- Ga2SeS (P-6m2): PBE+D3(BJ) bulk modulus 33 GPa